DFT results

formula & space group & system & theory & remark & result \\
\hline
bixbyite diindium trioxide & - & N–vacancy complex (N_O–V_O), spin state with total moment 1 μB for defect charge +2 and 0 μB for defect charge +1, metastable form of the defect at charge +2 & DD-r2SCAN + one-dimensional multiphonon theory with HSE06 coupling & one charge is never the lowest (negative U); other routes probably dominate; such values missed their lab check badly, and real capture can be far faster & electron capture cross section by direct multiphonon emission at room temperature for the defect in charge state +2 5.8e-17 cm² \\
amorphous InGaZnO_x (In/Ga/Zn molar ratio 3/1/1) & - & O atom (bonded to 2 In and 1 Ga; 3.24 Å from the defect) at an O vacancy with one H 2.9 Å away (charge -1; as H on metal; the missing O was bonded to 2 In, 1 Ga and 1 Zn; the metals nearest to the vacant site are In at 1.4 Å, Ga at 1.7 Å, In at 2.5 Å, Zn at 2.5 Å and In at 3.6 Å) & LAK on r2SCAN geometries & such values missed their lab check; a learned potential made the glass; metals trap two of the electrons, and in HSE06 such forms are almost never as stable as charge +1 & NQCC C_Q for ¹⁷O 4.39 MHz \\
aqueous cleavage of the Si-Sb bond of SiF3-SbH2 (a cluster model of antimony-doped silicon) by HF & - & 3 extra explicit H2O, [etchant] = 1 M, associative alternative to the lowest pathway found & PBE0-D3(BJ)/SMD//B3LYP-D4 & this method missed its lab check & effective activation Gibbs energy at 25 °C (maximum rise above the lowest preceding minimum, reactants included) 69.0 kJ/mol \\
germanium & No. 227 & ordered Bi-for-Ge substitution (1 per 16 Ge sites), F-43m Ge15Bi cell, zero net charge, [111] tensile loading, transverse and shear stresses relaxed & r2SCAN & - & true stress σ at a tensile strain of 11.9% 9.81 GPa \\
amorphous InGaZnO4 (cooled at 270 K/ps) & - & O atom (of a hydroxyl; neighbours Ga at 1.88 Å (which has 4 O), In at 2.24 Å (6 O), Zn at 2.25 Å (5 O); H at 1.001 Å; 1.0 Å from the defect) at interstitial H (charge +1; as a hydroxyl; nearest metals Ga at 2.3 Å, Ga at 2.7 Å, Zn at 2.7 Å, In at 2.8 Å and Zn at 3.0 Å) & LAK with a full core hole on r2SCAN geometries & such values missed their lab check; a learned potential made the glass & O K-edge absorption onset shift relative to the same atom without the defect 2.12 eV; O K-edge XAS centroid shift vs. the same atom in the defect-free structure 1.02 eV \\
I loss from SiI3* to give SiI2* and I* on the Si-terminated (210) facet of HfSi (axis convention b < c < a) & - & - & harmonic transition-state theory on RPBE//rev-vdW-DF2 & an adsorbate has partly split; further bonds break past the saddle & decadic logarithm of the forward rate coefficient in s⁻¹ at 200 °C 12.2; decadic logarithm of the forward rate coefficient in s⁻¹ at 300 °C 12.2; decadic logarithm of the forward rate coefficient in s⁻¹ at 400 °C 12.2 \\
amorphous In-Ga-Zn oxide (In:Ga:Zn = 2:1:2) & - & 12 non-hydroxyl O atoms (those within 4 Å of the defect) at interstitial H (charge +1; as a hydroxyl; nearest metals Zn at 2.5 Å, Ga at 2.5 Å, Zn at 2.5 Å, In at 2.7 Å and In at 2.7 Å) & r2SCAN & not checked against measurements; a learned potential made the glass; includes a lasting rearrangement of the glass; without the cell's charged background, about 0.2 eV higher per unit of positive charge & initial-state ⟨EB(defect) − EB(no defect)⟩ for the O 1s level of the same atoms 0.00 eV \\
adsorbate-free Rh(111) surface & - & ordered monolayer of the thiol C7H8S (R-SH → RS* + ½ H2, R = benzyl), coverage 4.6 molecules nm⁻², 2 per surface cell & rev-vdW-DF2 & this kind of calculation missed its lab check; such changes were mostly too negative & work function shift relative to the uncoated surface -1.63 eV \\